intermetallic Sc<sub>3</sub>TiCu<sub>4</sub> [P4/mmm]
functional: PBEsol
shear sound speed (polycrystalline): 2.761 km s⁻¹
elastic-constant Debye temperature T<sub>D</sub>: 366.4 K

SrNa<sub>2</sub>SiS<sub>3</sub>Se [Cm]
functional: r2SCAN
shear sound speed (polycrystalline): 2.543 km s⁻¹
elastic-constant Debye temperature T<sub>D</sub>: 294.0 K